EtCOOH adsorbed on fluorinated monoclinic HfO2(-111), with 18.3 F per nm² (undissociated, 0.76 molecules/nm²) was studied in r2SCAN+rVV10 (remark: the surface is metastable, as it has a lower form; a bond of the surface opens), where its shortest O-Hf bond length between adsorbate and surface equals 2.17 Å, its shortest H-bond distance r(H···F), adsorbate O-H donor equals 1.57 Å, its maximum change in C–O bond length upon adsorption equals -0.059 Å, its maximum change in O–H bond length upon adsorption equals 0.027 Å and its largest C-C bond length change upon adsorption equals -0.014 Å.